compound; symmetry; case; observed; theory; result
Ca2(Se2O5)(SeO3); P-1; F_O center; -; the study of a defect in HSE06 (on r²SCAN's structures); "defect's acceptor level by HSE06, above the valence-band top 2.84 eV; defect's deepest level by HSE06, from the nearer band edge 2.26 eV; dopant donor level below the conduction-band bottom, by HSE06 2.26 eV"
1T-PtS2; P-3m1; -; band gap = 0.95 eV (layer-type structure); HSE06; "computed least direct gap 1.42 eV; computed band gap with spin-orbit coupling 0.90 eV"
Mn2Ti2F15; C2; -; -; r²SCAN+U+rVV10; energy of formation -3.09 eV/atom
CaYPd6; Fm-3m; -; -; r2SCAN; "shear modulus 40 GPa; Young's modulus 109 GPa"